Calculated properties

1. Fe2Pt3Ni2 [Cm], -3% biaxial strain in the (010) plane, other dimensions held: PBEsol magnetic moment per atom 1.09 μ_B/atom
2. trigonal BiTeF [P3m1, No. 156]: HSE06+D3 lowest photon energy hν with α ≥ 10 μm⁻¹ 2.635 eV, optical reflectance for 589 nm light 29.27 %, n(589 nm) 3.356, Im(ñ) at 589 nm 0.071, n(193 nm) 1.234, Im(ñ) at 193 nm 2.471
3. tetragonal Ti2Cr3 [I4/mmm, No. 139]: SevenNet-0 (machine-learned potential) average volume per atom 13.5 Å³/atom
4. tetragonal FeCo2Ni [I-4m2, No. 119], -1.6% biaxial strain in the (001) plane: HISS (remark: doubtful: the run may have ended in a false, metastable or unconverged electronic or spin state) magnetic moment per atom 1.76 μ_B/atom
5. rhombohedral Rb5CuBiP [R3m, No. 160]: SevenNet-l3i5 (machine-learned potential) heat of formation -0.25 eV atom⁻¹
6. Ag2RuBr6 [R-3]: rev-vdW-DF2 (remark: without LO-TO splitting) highest optical phonon frequency at Γ 222 1/cm
7. tetragonal Ti8AgPdZn2 [I4/mmm, No. 139], -0.5% uniaxial strain along [001]: HISS calculated VBM–CBM gap 0.00 eV
8. hexagonal yttrium disilicide, +1.12% shear strain between [1-100] and [11-20]: SOGGA density of states N(E) averaged over approximately EF ± 0.2 eV 0.577 states/eV per atom, ⟨vF⟩ 6.940 10⁵ m/s